DFT results

We ran r²SCANh on HfLi6Mg7P8 (space group F-43m, no. 216) and found that its magnetic moment is 0.00 μB per atom.
When BaLaMnF7 (space group P21/c) is calculated with r²SCAN+U (remark: the magnetic order is undecided), the magnetic moment is 0.50 μB per atom.
When Ga2O (space group P21/c, no. 14) is calculated with r2SCAN, the magnetic moment is 0.00 μB per atom.
When Al2O4 (space group P-1, no. 2) is calculated with r2SCAN, the magnetic moment is 0.00 μB per atom.